Within r²SCAN+rVV10, α-In₂Se₃-type Ga₂SeTe₂ QL, atomic order Te-Ga-Se-Ga-Te (bottom first) (lowest form kept from a search in a 1×1 cell, on the polar form's lattice, space group Amm2) (remark: not checked against measurements; the polar form has no barrier to reversal; only roughly relaxed, and may have returned to the polar or another known form) is found to have a magnitude of the electrostatic potential step across it of 0.00 V and a thickness between its outer atomic planes of 6.73 Å.